Calculated properties

crystal & symmetry & method & square of the largest thickness-shear coupling factor k [%] & highest e$_{31}$,f under substrate clamping [C/m²] & maximum piezoelectric energy-harvesting figure of merit (FOM) [GPa] \\
\hline
BaYCuCoO$_5$ & P4mm, no. 99 & r2SCAN+U and HSE06 & 8.4 & 0.74 & 2.7 \\
gamma-SeO$_2$ & - & r2SCAN+rVV10 and r2SCAN & 27.5 & 0.53 & 2.5 \\
Cu6ZrWS8 & F-43m & r²SCAN & 1.3 & 0.17 & 0.47 \\
PNF2 & Cmc21 & r2SCAN+rVV10 and r2SCAN & 1.2 & 0.11 & 0.4 \\
Sr-åkermanite (Sr$_2$MgSi$_2$O$_7$) & P$\bar{4}$2$_1$m, no. 113 & r²SCAN & 0.1 & 0.15 & 0.4 \\
AgBS$_2$ & P2$_1$, no. 4 & r²SCAN & 6.8 & 0.29 & 1.1 \\
Ca(OH)Cl & P63mc & r²SCAN & 13.7 & 0.68 & 6.9 \\
calcium bismuth oxide (CaBiO$_3$) & R3, no. 146 & r²SCAN & 5.8 & 1.12 & 7.6 \\
Bi$_2$Se$_2$S & R3m, no. 160 & r2SCAN+rVV10 and r2SCAN & 0.7 & 0.38 & 0.2 \\
SrCa3Ge2 & Pmc21 & r²SCAN & 1.5 & 0.35 & 0.52 \\
Y(HCO2)3 & R3m & r²SCAN & 3.2 & 0.37 & 1.9 \\
FeTa$_3$(PO$_4$)$_6$ & R3, no. 146 & r2SCAN+U and HSE06 & 0.1 & 0.10 & 0.13 \\
chalcopyrite CdSiSb$_2$ & - & r2SCAN+rVV10 and r2SCAN & 0.2 & 0.14 & 0.1 \\
SrLaZnRuO$_6$ & Pc, no. 7 & r2SCAN and HSE06 & 0.3 & 0.26 & 0.32 \\
MgV3O6 & P1 & r2SCAN+U and HSE06 & 17.5 & 1.39 & 16.5 \\
magnesium cadmium tin arsenide (MgCdSn$_2$As$_4$) & I$\bar{4}$, no. 82 & r2SCAN+rVV10 and r2SCAN & 0.1 & 0.08 & 0 \\
betaI-Li$_2$CoSiO$_4$ & - & r2SCAN+U and HSE06 & 9.1 & 0.72 & 8.1 \\
zinc molybdenum oxide (Zn$_2$Mo$_3$O$_8$) & P6$_3$mc, no. 186 & r2SCAN+U & 0.2 & 0.17 & 0.4 \\
MgZnSeS & P3m1, no. 156 & r²SCAN & 3.2 & 0.33 & 1.5 \\
SrAg$_2$GeS$_4$ & I222, no. 23 & r²SCAN & 0.9 & 0.17 & 0.26 \\
copper titanium sulfide (Cu$_4$TiS$_4$) & I$\bar{4}$2m, no. 121 & r²SCAN & 0.8 & 0.18 & 0.4 \\
cadmium beryllium telluride (CdBeTe$_2$) & I$\bar{4}$2d, no. 122 & r2SCAN+rVV10 and r2SCAN & 0.1 & 0.05 & 0 \\
In$_3$AsSe$_2$S & Pmn2$_1$, no. 31 & r2SCAN+rVV10 and r2SCAN & 4.4 & 0.26 & 0.74 \\
BaSrMgSi$_2$O$_7$ & P2$_1$, no. 4 & r²SCAN & 0.4 & 0.18 & 0.49 \\
Cu$_2$In$_2$SiS$_6$ & Cc, no. 9 & r²SCAN & 3.4 & 0.37 & 1.3 \\
lanthanum magnesium tantalum nitride (LaMg$_2$TaN$_4$) & Pmn2$_1$, no. 31 & r²SCAN & 10.1 & 1.22 & 11.1 \\
Cu$_2$HgSiTe$_2$S$_2$ & C2, no. 5 & r²SCAN & 1.7 & 0.37 & 1.0 \\
CuCdGaS3 & Cm & r²SCAN & 1.6 & 0.28 & 0.8 \\
clinobarylite (BaBe$_2$Si$_2$O$_7$) & - & r²SCAN & 0.5 & 0.28 & 0.97 \\
CuAl5Se8 & C2 & r²SCAN & 0.2 & 0.10 & 0.12 \\
strontium zirconium vanadium oxide (Sr$_3$ZrV$_2$O$_9$) & C2, no. 5 & r2SCAN+U and HSE06 & 8.0 & 1.94 & 6.3 \\
KAsSe$_2$ & Cc, no. 9 & r2SCAN+rVV10 and r2SCAN & 1.5 & 0.21 & 0.53 \\